Computed values

GGA-PBEsol run on orthorhombic Zr₂HfN (Immm), +0.75% biaxial strain in the (001) plane finished: near-Fermi-level density of states (DOS, window half-width ≈ 0.2 eV) = 0.577 states/eV per atom, average vF = 3.665 10⁵ m/s, energy difference ΔE with respect to the unstrained lattice = 1.930 meV/atom, mean in-plane stress σ∥ (positive = tensile) = 2.403 GPa
GGA-PBEsol run on La2Pd4Pt2Al (C2/m) finished: near-Fermi-level density of states (DOS, window half-width ≈ 0.2 eV) = 0.357 states/eV per atom
vdW-DF run on trigonal VNb₂Se₄Te₂ (P3m1) finished: near-Fermi-level density of states (DOS, window half-width ≈ 0.2 eV) = 0.828 states/eV per atom, spin polarisation of the electronic states near the Fermi level = 7.75 %, maximum local spin moment = 1.170 μ_B
r²SCAN run on layered perovskite RuSr₂O₄ (I4/mmm) finished: near-Fermi-level density of states (DOS, window half-width ≈ 0.2 eV) = 0.488 states/eV per atom
LDA run on WZrS2Se2 (P3m1) finished: near-Fermi-level density of states (DOS, window half-width ≈ 0.2 eV) = 0.309 states/eV per atom
MS0 run on orthorhombic Cu₃AuSr₄ (Pmm2), on the lattice of Ca4AuCu3 finished: near-Fermi-level density of states (DOS, window half-width ≈ 0.2 eV) = 0.521 states/eV per atom
PBEsol+SOC run on FeNiF6 (R-3) finished: near-Fermi-level density of states (DOS, window half-width ≈ 0.2 eV) = 0.262 states/eV per atom, maximum local spin moment = 3.691 μ_B, largest magnitude of the atomic orbital moment μL = 0.119 μ_B
HISS run on orthorhombic Cu₃Mo₄ (Fmmm) (remark: doubtful: it relaxed to a cell whose proportions differ from the given one's by over 8%) finished: near-Fermi-level density of states (DOS, window half-width ≈ 0.2 eV) = 0.554 states/eV per atom
MGGAC run on rhombohedral GaRhCr₃V₃ (R3), on the lattice of V3Mo3RhGa (remark: doubtful) finished: near-Fermi-level density of states (DOS, window half-width ≈ 0.2 eV) = 0.672 states/eV per atom, spin polarisation of the electronic states near the Fermi level = -30.12 %, maximum local spin moment = 2.838 μ_B
r²SCAN run on tetragonal Hg₄CoY₅ (P4/mmm), at 1 GPa finished: near-Fermi-level density of states (DOS, window half-width ≈ 0.2 eV) = 0.641 states/eV per atom, spin polarisation of the electronic states near the Fermi level = 1.75 %, maximum local spin moment = 1.616 μ_B
MS1 run on tetragonal PdPt₅Mo₄ (P4/mmm) finished: near-Fermi-level density of states (DOS, window half-width ≈ 0.2 eV) = 0.801 states/eV per atom
r²SCAN+rVV10 run on rhombohedral SrGe₂P₂ (R3̄m), +1.5% uniaxial strain along [0001] finished: near-Fermi-level density of states (DOS, window half-width ≈ 0.2 eV) = 0.050 states/eV per atom, energy difference ΔE with respect to the unstrained lattice = 1.028 meV/atom, uniaxial stress (tension positive) = 1.091 GPa